Simulation summary

Task: estimate the optB88-vdW result for the BaMn₂PAs (100) surface [I4mm, #107] (7.6 Å thick film).
Answer: net spin moment 0.8 Bohr magnetons per atom

Q: What does r²SCAN+rVV10 give for MgMn₂Cl₆ [C2/m, #12] (remark: not the ground state)?
A: The net spin moment is 1.1 Bohr magnetons per atom.

Task: estimate the PBEsol+SOC result for CrMn₂Ni₅ [I4/mmm, #139] (remark: doubtful).
Answer: net spin moment 0.6 Bohr magnetons per atom

Task: estimate the BLYP+SOC result for Ca₂MnI₆ [P3̄1m, #162].
Answer: net spin moment 0.6 Bohr magnetons per atom

Task: estimate the r²SCAN result for RhAg₂F₈ [C2/m, #12] (remark: doubtful: it relaxed to a cell whose proportions differ from the given one's by over 8%).
Answer: net spin moment 0.3 Bohr magnetons per atom

Task: estimate the r²SCAN result for a (100) film of Fe₄Ni₅ (~11 Å thick ({110} of the parent cubic lattice), outermost Fe replaced by Co).
Answer: net spin moment 1.6 Bohr magnetons per atom

Task: estimate the DFT-LDA result for the (10-10) surface of Ti2CoGa3 [P63/mmc] (13.0 Å film).
Answer: net spin moment 0.1 Bohr magnetons per atom

Q: What does SOGGA11 give for Ni₆CoCu₂In₆ [R3̄, #148]?
A: The net spin moment is 0.2 Bohr magnetons per atom.

Task: estimate the r²SCAN result for Fe₅Co₄Ge [C2/m, #12].
Answer: net spin moment 2.1 Bohr magnetons per atom

Task: estimate the vdW-DF-C09 result for a sheet of VMn₃Te₈ [R3̄m, #166] (1-layer slab).
Answer: net spin moment 0.8 Bohr magnetons per atom

Q: What does GGA-PBEsol give for KHoS₂ [R3̄m, #166] (remark: not the ground state)?
A: The net spin moment is 1.0 Bohr magnetons per atom.

Q: What does r²SCAN give for HfNbMnCo [F4̄3m, #216]?
A: The net spin moment is 0.3 Bohr magnetons per atom.

Q: What does r²SCAN+D3(BJ) give for Ti₂VS₄Te₂ [C2/m, #12]?
A: The net spin moment is 0.2 Bohr magnetons per atom.

Q: What does GGA-PBEsol give for a (100) film of MnNi₄Ge (approximately 11 Å thick, indexed in the ordered unit cell, with Pd on the outermost Ni sites)?
A: The net spin moment is 0.6 Bohr magnetons per atom.

Task: estimate the r²SCAN result for a (010) film of Co₂Pt₂NiAl (approximately 7 Å thick, indexed in the ordered unit cell, with Fe on the outermost Al sites).
Answer: net spin moment 1.1 Bohr magnetons per atom

Q: What does HSE give for CeCd₃ [I4/mmm, #139]?
A: The net spin moment is 0.3 Bohr magnetons per atom.

Q: What does r²SCAN give for the TlNiO₃ (100) surface [Pnma, #62] (10.6 Å thick film)?
A: The net spin moment is 0.2 Bohr magnetons per atom.

Q: What does optPBE-vdW give for Fe₃Ni₃Pd₂ [Cmmm, #65]?
A: The net spin moment is 1.4 Bohr magnetons per atom.

Q: What does r²SCAN give for the (11-20) surface of Co6Pd [R-3m] (5.0 Å film)?
A: The net spin moment is 1.7 Bohr magnetons per atom.

Task: estimate the GGA-PBEsol result for the Co₂NiGa₃ (110) surface [P4/mmm, #123] (3.9 Å thick film).
Answer: net spin moment 0.4 Bohr magnetons per atom

Task: estimate the GGA-PBEsol result for the (11-20) surface of MnFe3Ni [R3m] (8.5 Å film) (remark: doubtful).
Answer: net spin moment 1.2 Bohr magnetons per atom

Task: estimate the r²SCAN result for the (11-20) surface of CoCu2 [P-6m2] (6.2 Å film).
Answer: net spin moment 0.6 Bohr magnetons per atom

Task: estimate the GAM result for IrCo₄Pt [P3̄m1, #164].
Answer: net spin moment 1.4 Bohr magnetons per atom

Task: estimate the HSE03 result for the CrTiHfN₃ (112̄0) surface [P3m1, #156] (9.2 Å thick film) (remark: not the ground state; doubtful: the cells may be in different spin or electronic states, so their differences needn't come from the stated change).
Answer: net spin moment 0.4 Bohr magnetons per atom